Calculated properties

With LAK, we obtain for Hf₂Sn (I4/mcm, no. 140) an optical reflectance for 589 nm light of 44.52 %, a refractive index at 589 nm of 3.433, an extinction coefficient κ (λ = 589 nm) of 2.258, a refractive index at 193 nm of 2.584 and an extinction coefficient κ (λ = 193 nm) of 2.405.
With GGA-PBEsol, we obtain for ZrTiTe₂ (P6̄m2, no. 187) (m/n superlattice, m = 3, n = 3) an optical reflectance for 589 nm light of 46.24 %, a refractive index at 589 nm of 3.647, an extinction coefficient κ (λ = 589 nm) of 2.354, a refractive index at 193 nm of 1.814 and an extinction coefficient κ (λ = 193 nm) of 2.358.
With r²SCAN, we obtain for V₂Pd (P4/nmm, no. 129) an optical reflectance for 589 nm light of 63.66 % and an extinction coefficient κ (λ = 193 nm) of 2.361.
Calculations on NiPtSi (P4/nmm, no. 129) with mBEEF yield an optical reflectance for 589 nm light of 51.31 %, a refractive index at 589 nm of 3.320, an extinction coefficient κ (λ = 589 nm) of 2.934, a refractive index at 193 nm of 1.971 and an extinction coefficient κ (λ = 193 nm) of 1.993.
Calculations on CrC (chromium monocarbide) (P6₃/mmc, no. 194) with r2SCAN-L yield an optical reflectance for 589 nm light of 53.10 %, a refractive index at 589 nm of 3.534, an extinction coefficient κ (λ = 589 nm) of 3.095, a refractive index at 193 nm of 2.080 and an extinction coefficient κ (λ = 193 nm) of 2.819.
Calculations on Ni₂Pd₂Si (Cmm2, no. 35) (m/n superlattice, m = 2, n = 2) with GGA-PBEsol yield an optical reflectance for 589 nm light of 56.21 %, a refractive index at 589 nm of 2.547, an extinction coefficient κ (λ = 589 nm) of 3.269, a refractive index at 193 nm of 1.281 and an extinction coefficient κ (λ = 193 nm) of 1.729.
Calculations on MoMnCoGa (F-43m) with GGA-PBEsol yield an optical reflectance for 589 nm light of 62.03 %, a refractive index at 193 nm of 1.512 and an extinction coefficient κ (λ = 193 nm) of 2.154.
Calculations on HfZrRh2Pd2Ag2 (Pmmm) (1 + 1 superlattice) with GGA-PBEsol yield an optical reflectance for 589 nm light of 60.95 %, a refractive index at 589 nm of 5.810, an extinction coefficient κ (λ = 589 nm) of 3.624, a refractive index at 193 nm of 1.220 and an extinction coefficient κ (λ = 193 nm) of 2.012.
With v2-sregTM, we obtain for MnCoGe (Pnma) an optical reflectance for 589 nm light of 56.22 %, a refractive index at 589 nm of 3.124, an extinction coefficient κ (λ = 589 nm) of 3.396, a refractive index at 193 nm of 1.822 and an extinction coefficient κ (λ = 193 nm) of 2.115.
With MS-B86bl, we obtain for trigonal BaSi2 (P-3m1) an optical reflectance for 589 nm light of 40.29 %, a refractive index at 589 nm of 3.246, an extinction coefficient κ (λ = 589 nm) of 1.928, a refractive index at 193 nm of 1.052 and an extinction coefficient κ (λ = 193 nm) of 2.263.